DFT results

Crystal, Symmetry, System, Functional, Remark, Result
InCdSb, P63mc, -, rSCAN, doubtful, electronic density of states near the Fermi level (within about 0.2 eV) 0.520 states/eV per atom
rhombohedral Cl6K3Sc, R-3, -, MACE-MPA-0 (machine-learned potential), without LO-TO splitting, highest optical phonon frequency at Γ 268 cm^-1
orthorhombic BaCaP2Zn, Cmc2_1, -, r²SCAN, -, formation energy per atom -1.16 eV per atom
zinc-blende BeSe, F-43m, -1.2% biaxial strain in the (111) plane, PBEsol, -, softest optical mode frequency at q = 0 (negative if unstable) 521.1 cm^-1
GaAlB2AsP3, Pm, -, HSE06, -, maximum phonon frequency at Γ (simulation cell) 731.4 cm^-1; ΔH_mix relative to GaAlB2P4 (Pm) and GaAlB2As4 (Pm) -32.87 meV per atom
cubic AuBa2Bi, Fm-3m, -, PBEsol, -, mean atomic volume 34.7 A^3/atom
hexagonal InSn2Ti6, P-62m, -, LDA, -, electronic density of states near the Fermi level (within about 0.2 eV) 0.787 states/eV per atom
orthorhombic AgCuLa2, Amm2, -, r2SCAN+rVV10, -, formation energy per atom -0.16 eV per atom
tetragonal BCo2Ga2La, P4/mmm, strained +3.38% in shear between [100] and [001], PBEsol, -, electronic density of states near the Fermi level (within about 0.2 eV) 0.564 states/eV per atom; spin polarization near EF 24.90 %; maximum local spin moment 0.646 Bohr magnetons; strain energy per atom 4.773 meV per atom; σ_shear 3.078 GPa
tetragonal Al4Co5Pb, P4/mmm, -, WC, -, electronic density of states near the Fermi level (within about 0.2 eV) 0.565 states/eV per atom
hexagonal NW, P-62m, -, LDA, -, electronic density of states near the Fermi level (within about 0.2 eV) 0.832 states/eV per atom
KSnS3, P-1, -3% biaxial strain in the (001) plane, r²SCAN, -, cell length a 6.441 Å; lattice constant b 6.497 Å; lattice constant c 7.796 Å; crystallographic density Dx 3.112 g/cm³; mean nearest-neighbour distance 2.522 Å; minimum distance from S to its nearest neighbors 2.092 Å
trigonal H2Mg2O3, P-3m1, uniaxially strained by -2% along [11-20], PET-OMAD-S+D3(BJ) (machine-learned potential), without LO-TO splitting, highest optical phonon frequency at Γ 3745 cm^-1
Ba2MgCd3Ge4, C222, -1% biaxial strain in the (001) plane, PET-OMAD-S (machine-learned potential), -, mean atomic volume 23.9 A^3/atom
tetragonal FeGa2Rh3, P4/mmm, -, r²SCAN, -, cell length a 3.001 Å; lattice constant c 8.963 Å; crystallographic density Dx 10.37 g/cm³; mean nearest-neighbour distance 2.587 Å; avg. distance from Ga to its 8 NNs 2.593 Å
CuZnHgBS4, I-4, -, BEEF-vdW, -, mean atomic volume 18.6 A^3/atom